Simulation summary

DFT (PBEsol) predicts that a Ba-on-La substitution in Ca$_2$LaAl$_9$ in R-3m (1-in-4 replacement) has a substitution energy of 0.85 eV. SevenNet-0 (machine-learned potential) predicts that a neutral missing Te atom (next to 1 Ag and 3 Ni) in AgNi$_5$Te$_8$ in I-4m2 (28-site supercell, all Δμ = 0 relative to the elemental phases) has a formation energy of 0.60 eV. r2SCAN meta-GGA predicts that SrAl$_2$Te$_4$ in P4/nbm has an average electron effective mass of 0.29 m_e. DFT-LDA gives an Al-on-Zn substitution in SrIrZn$_2$ in P6$_3$/mmc (1-in-16 replacement) a density of states within about 0.4 eV of the Fermi energy of 0.503 states/eV per atom. OFR2 gives a neutral Ar interstitial in Sr4Pd5Zn3 in P-6m2 (36-atom cell, from the pure elements) (remark: doubtful: it includes the strain energy of another functional's geometry) a formation energy of 2.69 eV. HSE06 hybrid DFT gives Cs$_2$Li$_2$TiSe$_4$ in C222 a density ρ of 3.830 g/cc, an average nearest-neighbor distance of 2.723 Å, a unit-cell parameter a of 6.290 Å, a unit cell dimension b of 14.17 Å, a cell length c of 6.259 Å and an average bond length from Cs to its 14 closest atoms of 3.994 Å. MS-B86bl gives a neutral W-on-Al antisite (site 1 of 6) in TiNbW2Al12 in Pmmm (32-atom cell, from the pure elements) (remark: doubtful: it includes the strain energy of another functional's geometry) a formation energy of 1.12 eV. DFT (PBEsol) gives Ti$_3$TaSn$_2$ in P-3m1 a bulk modulus of 138 GPa. DFT (PBEsol) gives a neutral Te vacancy (site 2 of 2) in Pb3SSeTe in P3m1 (36-atom cell, from the pure elements) (remark: doubtful: this method may have relaxed the cell to another structure than the given one) a formation energy of 2.00 eV. HSE06 hybrid DFT gives a Ge-on-Bi substitution (site 2 of 2) in rhombohedral barium bismuthate (1-in-6 replacement) (remark: doubtful: it includes the strain energy of another functional's geometry) a substitution energy of -1.36 eV. DFT-LDA gives Sr6Si2SO in C2/m (remark: doubtful: it includes the strain energy of another functional's geometry) a formation energy of -1.26 eV per atom. r2SCAN meta-GGA gives an Al-on-Rh substitution in Mn$_3$RhN in P-4m2 (1-in-8 replacement) a substitution energy of 0.60 eV. DFT (PBEsol) gives Ta$_2$VMo$_3$ in P4/mmm a density of states within about 0.2 eV of the Fermi energy of 0.677 states/eV per atom, a Hill-averaged shear modulus G$_H$ of 73.46 GPa, an isotropic Young's modulus in the Voigt–Reuss–Hill (VRH) scheme of 200.3 GPa, an elastic stiffness coefficient c$_{11}$ of 397.1 GPa, an elastic stiffness coefficient c$_{12}$ of 162.5 GPa and an elastic stiffness coefficient c$_{13}$ of 168.2 GPa. HSE06 hybrid DFT gives ordered In$_{0.2}$Ga$_{0.8}$As$_{0.2}$Sb$_{0.8}$ in Cm (remark: doubtful) a calculated largest spacing between adjacent energy levels near the Fermi level of 0.466 eV. BLYP predicts that the Bi$_3$AsTe$_3$ (010) surface in P2$_1$/m (film 8.6 angstroms in thickness) has an EA of 4.30 eV. optB88-vdW gives Y8ON5 in Cmmm a density of states within about 0.4 eV of the Fermi energy of 0.414 states/eV per atom.